- amorphous In-Ga-Zn oxide (In:Ga:Zn = 1:3:2), O atom (neighbours Ga at 1.93 Å (which has 5 O), Ga at 1.99 Å (5 O), Ga at 2.03 Å (4 O), In at 2.28 Å (5 O); 2.35 Å from the defect) at an O vacancy (charge 0; the missing O was bonded to 1 In and 2 Ga; nearest metals Ga at 1.6 Å, Ga at 1.8 Å, In at 2.5 Å, Ga at 3.0 Å and Zn at 3.2 Å): r²SCAN ΔSCF (remark: not checked against measurements; a learned potential made the glass) ΔBE(O 1s) relative to the O mean in the defect-free film 0.19 eV
- zinc blende GaN with Li on 2.08% of the cation sites and Si on 4.17% of the cation sites, stress-free, one quasi-random Ga45Si2LiN48 cell: DFT-PBEsol (remark: not checked against measurements) unit-cell parameter a 4.485 angstrom
- 1L-WS2, one impact of a neutral 5 eV Cl atom, incident along the normal, on a line that passes 0.49 Å from S at the top and 1.42 Å from W 1.6 Å below the top, slab at 0 K, at the moment of the greatest force on the projectile: PBEsol on r²SCAN geometries (remark: not checked against measurements; one trajectory, not a mean) potential energy referenced to the undisturbed surface and a distant projectile 1.82 eV
- Hf(NH2)F4* dissociation to Hf(NH)F4* + H* on the HfN(100) surface exposing both Hf and N: optB88-vdW//rev-vdW-DF2 (remark: the same calculation in rev-vdW-DF2 missed its lab check) activation energy (Ea) relative to the adsorbed reactant state 1.33 eV
- B4 ZnO, palladium dopant on a zinc site, charge 0, spin 1, about Cs symmetry, nucleus: Zn with 4 O at 1.97 to 1.98 Å, 3.2 Å from the atom with the most spin: r²SCAN on HSE06 geometries quadrupole coupling constant of ⁶⁷Zn 3.21 MHz, integrated spin magnetization in the atom's Voronoi volume 0.003 electrons
- α-quartz SiO2(10-10) with 7.6 vicinal silanols per nm², after adsorbing 1.5 HCl per nm², 1.31 nm² cell: HSE06//r²SCAN+rVV10 Ev of the slab's upper half relative to E_vac -8.99 eV, LUMO energy of the top half of the slab with respect to the vacuum level -1.45 eV
- zircon (ZrSiO4), lanthanum dopant on a zirconium site, charge 0, spin 1/2, about C1 symmetry, nucleus: Zr with 8 O at 2.05 to 2.31 Å, 2.11 Å from the atom with the most spin: PBEsol on HSE06 geometries (remark: the defect's images may have set the spin's place; the isotropic part is numerically unsure by about 3 MHz; the isotropic part lacks core polarization) a_iso(⁹¹Zr) 7.80 MHz
- single Ir adatom at an A step (with a square microfacet) of Pd(111): transition-state theory on r²SCAN+rVV10 with PBEsol's prefactor (remark: this method missed its lab check on barriers; the adatom is metastable, as it's lower once it enters or rearranges the surface; functionals disagree on its spin; the slab's magnetism may be an artefact; only a scale, as the barrier is under 3 kT) terrace hopping rate per path at 100 °C 1.7e+11 s⁻¹, terrace hopping rate per path at 250 °C 3.5e+11 s⁻¹, terrace hopping rate per path at 400 °C 5.3e+11 s⁻¹